Computed values

Ni2CuSn in Ama2, (100) surface, 4.2 Å film
functional: DFT (PBEsol)
calculated VBM–CBM gap: 0.00 eV

WMoTe4 in P21/m
functional: r2SCAN+rVV10
electronic DOS in a window of about ±0.4 eV centered on the Fermi energy: 0.290 states/eV per atom

monoclinic Al1 As3 In4 P2 in Cm
functional: r2SCAN meta-GGA
mh* (harmonic average over directions): 0.148 mₑ

orthorhombic ordered Sb2Se2.5S0.5 in Pmn21, 2D form, 2 ML
functional: revPBE+D3
ionization potential (IP): 5.17 eV

(001) monoclinic Cd1 O5 Se2 surface in C2/c, 10.4 Å thick film
functional: PBEsol+D3
ionization potential (IP): 6.55 eV

CuPt-ordered GaAs0.5Sb0.5 in R3m
functional: DFT (PBEsol)
atomic volume: 25.8 Å3/atom

monoclinic hafnium niobium sulfide HfNbS4 in P2/m, 2D form, 2 ML
functional: RPBE
work function Φ: 5.39 eV

hexagonal titanium mercury lead carbide Ti4HgPbC2 in P-6m2, gallium dopant on a lead site, 1 in every 4 substituted
functional: r2SCAN meta-GGA
electronic DOS in a window of about ±0.4 eV centered on the Fermi energy: 0.440 states/eV per atom

NaLi3F4 in Pm-3m
functional: HSE06+D3(BJ)
calculated VBM–CBM gap: 10.19 eV

monoclinic tantalum niobium carbide Ta5NbC6 in P2/m
functional: PET-OMat-S (machine-learned potential)
Hill shear modulus: 174.8 GPa
Hill-averaged Young's modulus: 441.9 GPa

triclinic ordered PdAs1.5P0.5 in P1
functional: PET-OMat-S (machine-learned potential)
atomic volume: 19.8 Å3/atom

RuO2 in P42/mnm, (100) surface, 11.2 Å film
functional: WC
electronic DOS in a window of about ±0.2 eV centered on the Fermi energy: 0.581 states/eV per atom